Computed values

DFT (r2SCAN) run on VTc (Pm-3m, cubic), (110) facet, terminated by VTc over VTc finished: E_vac − E_F = 4.7 eV
DFT (r2SCAN) run on skutterudite LaRu4P12, (211) facet, terminated by P over LaRu2 finished: E_vac − E_F = 4.0 eV
DFT (r2SCAN) run on Ca2Pd2Sb (C2/c, monoclinic), (110) facet, terminated by Pd over Ca finished: E_vac − E_F = 3.6 eV
DFT (r2SCAN) run on La3PdAg2In3 (P-62m), (0001) surface, ending in La3Pd over Ag2In3 finished: E_vac − E_F = 2.7 eV
DFT (r2SCAN) run on LaPdCu (P-6m2, hexagonal), (10-11) facet, terminated by Cu over La finished: E_vac − E_F = 3.2 eV
DFT (r2SCAN) run on NiGaGe (F-43m, cubic), (100) facet, terminated by half a plane of Ni over GaGe finished: E_vac − E_F = 4.5 eV
DFT (r2SCAN) run on Ti6Ir7Al16 (Fm-3m, cubic), (100) facet, terminated by half a plane of Al over 4 Al and Ti finished: E_vac − E_F = 4.0 eV
DFT (r2SCAN) run on LuPd2Si2 (I4/mmm, tetragonal), (101) facet, terminated by Lu over Pd finished: E_vac − E_F = 2.9 eV